Formula; System; Method; Remark; Reaction energy for uptake of the ligand [eV]
(-111) surface of HfF4; reaction HfH3* + F* + SiH4(g) → HfH4* + SiH3F(g) at a top Hf atom (originally bonded to 6 F), 1.78 nm² cell; HSE06-D3(BJ)//r2SCAN+rVV10; not checked against measurements; 0.95
(110) surface of NiF2; reaction Ni* + F* + SiH4(g) → NiH* + SiH3F(g) at a top Ni atom (originally bonded to 5 F), 1.20 nm² cell; rev-vdW-DF2//r2SCAN+rVV10; "not checked against measurements; its electronic state is in doubt"; -0.56
(-111) surface of β-ZrF4; reaction Zr(HCOO)3* + F* + HCOOH(g) → Zr(HCOO)4* + HF(g) at a top Zr atom (originally bonded to 6 F), 1.80 nm² cell; HSE06-D3(BJ)//r2SCAN+rVV10; "not checked against measurements; a state may be metastable"; 0.16
ScF3(100) (6-fold coordinated site); reaction ScI2* + F* + HI(g) → ScI3* + HF(g) at a top Sc atom (originally bonded to 6 F), 1.62 nm² cell; ωB97M-V//r2SCAN+rVV10; "not checked against measurements; a state may be metastable"; 0.91
fluorinated monoclinic ZrO2(-111), with 18.0 F per nm²; "reaction Zr* + NMe3(g) → Zr(NMe3)* at a top Zr atom (originally bonded to 6 F; already out on the surface, 6.4 Å from its lattice site), in a rebuilt form of the surface, 1.33 nm² cell"; rev-vdW-DF2//r2SCAN+rVV10; "not checked against measurements; the surface has many rebuilt forms, and lower ones may exist; the surface is metastable, as it has a lower form"; -1.55
α-AlF3(01-12) at its sixfold site; reaction Al(NMe2)* + F* + HNMe2(g) → Al(NMe2)2* + HF(g) at a top Al atom (originally bonded to 6 F), 1.92 nm² cell; rev-vdW-DF2//r2SCAN+rVV10; "not checked against measurements; a state may be metastable"; 1.33
anatase TiO2(101) after fluorination to 10.3 F nm⁻²; reaction TiH2* + F* + H2(g) → TiH3* + HF(g) at a top Ti atom (originally bonded to 4 O and 2 F), 1.16 nm² cell; rev-vdW-DF2//r2SCAN+rVV10; "not checked against measurements; a state may be metastable"; 2.48
(0001) surface of LaF3; reaction La(OH)* + F* + H2O(g) → La(OH)2* + HF(g) at a top La atom (originally bonded to 9 F), 1.33 nm² cell; RPBE//r2SCAN+rVV10; not checked against measurements; 0.67